Compound, Case, Functional, Remark, Mean harmonic wavenumber weighted by IR intensity [1/cm]
α-cristobalite SiO2(101) with 4.9 single silanols per nm², "band of the symmetric N-C stretch of CH3 bonded to N (3 modes per cell) at the reacting site after the step O-SiMe3* + Sn(NMe2)4 → O-Sn(NMe2)3* + SiMe3(NMe2) (earlier: SiMe3(NMe2) binds at O-H and loses NMe2 as HNMe2), 1.6 nm² cell", GGA-PBEsol, such values missed their lab check in r2SCAN+rVV10; the product may have lower forms, 939